Simulation summary

At the r2SCAN level, U2Mo2C3 (C2/m, monoclinic) shows a formation energy per atom of -0.29 eV per atom. According to r2SCAN+rVV10, Pd2GeP2Se (P-1, triclinic) has a formation energy per atom of -0.36 eV per atom. According to r2SCAN, Ga2O3 (R-3, rhombohedral) has a formation energy per atom of -2.01 eV per atom. As measured, Ga2O3 (C2/m) has a formation enthalpy of -1083.3 kJ/mol (298 K). At the HSE06 level, MgSi4C4 (R-3m) shows a formation energy per atom of -0.18 eV per atom. At the r2SCAN level, LiSiS (P-3m1, trigonal) shows a formation energy per atom of -0.91 eV per atom. According to r2SCAN+rVV10, CaBi2 (I4_1/amd, tetragonal) has a formation energy per atom of -0.63 eV per atom. At the r2SCAN+U level, Cr4Ti5GeO18 (P-1, triclinic) shows a formation energy per atom of -2.79 eV per atom. According to r2SCAN+rVV10, CdZnSb4O8 (P2, monoclinic) has a formation energy per atom of -1.45 eV per atom. According to r2SCAN+rVV10, ZnAl2S4 (Fd-3m, cubic) has a formation energy per atom of -1.22 eV per atom. At the r2SCAN level, AlTa3N6 (Ia-3, cubic) shows a formation energy per atom of -1.26 eV per atom. According to r2SCAN, BaB6 (Pm-3m) has a formation energy per atom of -0.50 eV per atom. Experimentally, BaB6 (Pm-3m) has a formation enthalpy of -79.6 kcal/mol, or -0.493 eV/atom (298 K). According to r2SCAN, BiCuS (P1) has a formation energy per atom of -0.17 eV per atom. According to r2SCAN+rVV10, SrPdO3 (Pnma) has a formation energy per atom of -1.66 eV per atom. At the r2SCAN level, SrOs3RhB4 (I-4) shows a formation energy per atom of -0.22 eV per atom. At the r2SCAN+rVV10 level, MgGa2Al4SiN8 (Pm) shows a formation energy per atom of -1.32 eV per atom. According to r2SCAN, SiAsTe3 (R3m) has a formation energy per atom of 0.07 eV per atom.